First-principles data

[DFT (r2SCAN)] a-InGaZnO₄ (low density, 4.75 g/cc), In atom (with a share of the trapped electrons; neighbours O at 2.20 and 2.35 Å; nearest metal Zn at 3.32 Å; 3.19 Å from the defect) at interstitial H (charge -1; as a hydroxyl; nearest metals Ga at 2.5 Å, Zn at 2.5 Å, Ga at 2.9 Å, Zn at 2.9 Å and Zn at 3.2 Å) (remark: such values missed their lab check, which had only other elements; a learned potential made the glass; metals trap two of the electrons, and in HSE06 such forms are almost never as stable as charge +1; includes a lasting rearrangement of the glass): quadrupole coupling C_Q of ¹¹⁵In = -325 MHz, field-gradient asymmetry η = 0.84